Simulation summary

When the reaction acac* + O* → CH3C(O)CHC(CH2)O* + OH* on Ru(0001) (acac: acetylacetonate) is calculated with harmonic transition-state theory on rev-vdW-DF2 (remark: this method missed its lab check on barriers), the log10 of the forward rate coefficient in s⁻¹ per surface site at 200 °C, for unit coverages of the reactants is 1.2, the log10 of the forward rate coefficient in s⁻¹ per surface site at 300 °C, for unit coverages of the reactants is 3.3, the log10 of the forward rate coefficient in s⁻¹ per surface site at 400 °C, for unit coverages of the reactants is 4.8 and the log10 of the reverse rate constant in s⁻¹ at 300 °C, per site at unit coverages is 4.2.
When the reaction MoO2F* → MoO2* + F* on Mo(111) is calculated with harmonic transition-state theory on r2SCAN+rVV10//rev-vdW-DF2 (remark: the same calculation in rev-vdW-DF2 missed its lab check on barriers; the saddle has no imaginary mode on a rigid slab), the log10(k1/s⁻¹), forward step, T = 200 °C is 9.0, the log10(k1/s⁻¹), forward step, T = 300 °C is 9.7, the log10(k1/s⁻¹), forward step, T = 400 °C is 10.3 and the log10 of the reverse rate constant in s⁻¹ at 300 °C, per site at unit coverages is 12.1.